Calculated properties

I-42d MgGeAs2(110) on I4/m Ga2Te5(101) by r2SCAN+rVV10 with HSE06 band edges => valence offset (film less substrate) 0.44 eV, conduction offset (film less substrate) 0.46 eV
P63mc AlN(10-10) on P63/mmc Ru(10-10) by r2SCAN+rVV10 (remark: this method missed its lab check) => static permittivity of the film along the normal 7.88
β-(Al0.375Ga0.625)2O3/β-(Al0.75In0.25)2O3 heterojunction (substrate: β-(Al0.375Ga0.625)2O3($\bar{2}$01)) by a dielectric-dependent hybrid + spin-orbit coupling => electron barrier from the first layer into the second 0.305 eV, calculated first layer's gap 5.946 eV, calculated second layer's gap 6.091 eV
BaTe$_{3}$ (100) (P$\bar{4}$2$_{1}$m) covered by FeSn (0001) (P6/mmm) by r2SCAN+rVV10 with HSE06 band edges (remark: this method failed a lab check: a barrier's change between two metals on one substrate) => electron barrier 0.34 eV, hole barrier 1.05 eV
film of Ta$_{5}$B$_{6}$ (010) (Cmmm) on Sr$_{2}$Si (100) (Pnma) by r2SCAN+rVV10 => shortest distance across 2.82 Å
film of Ti$_{3}$AlN (111) (Pm$\bar{3}$m) on CaGa$_{4}$O$_{7}$ (110) (C2/c) by r2SCAN+rVV10 => shortest distance across 1.91 Å, interface dipole 0.98 eV
β-(Al$_{0.25}$Ga$_{0.75}$)$_{2}$O$_{3}$/β-AlIn$_{0.25}$Ga$_{0.75}$O$_{3}$ heterojunction (substrate: β-AlGaO$_{3}$(001)) by a dielectric-dependent hybrid + spin-orbit coupling (remark: this method failed a lab check: barrier for holes) => hole barrier from the first layer into the second 0.113 eV
film of CdTe (100) (F$\bar{4}$3m) on Te (10$\bar{1}$0) (P3$_{1}$21) by r2SCAN+rVV10 (remark: this method missed its lab check) => valence offset (film less substrate) -0.08 eV, conduction offset (film less substrate) 0.69 eV [experiment: the interface of Te with CdTe: valence band offset 0.26 eV (in size, photoemission)]
film of Nb$_{3}$S$_{4}$ (11$\bar{2}$0) (P6$_{3}$/m) on Lu (10$\bar{1}$0) (P6$_{3}$/mmc) by r2SCAN+rVV10 => work of separation 2.60 J/m², shortest distance across 2.62 Å, contact potential 1.03 eV
Ag3Sr on amorphous SiO2 by DFT (r2SCAN) (remark: a learned potential made the glass) => effective work function 2.940 eV, work function of the parted electrode 2.473 eV
Hf$_{2}$Si on 4H-SiC (0001) by DFT (r2SCAN) => interface energy 1.80 J/m²
AlAs [F$\bar{4}$3m, cubic] by r2SCAN+rVV10 => calculated band gap with spin-orbit coupling 1.65 eV [experiment: band gap 2.16 eV (298 K)]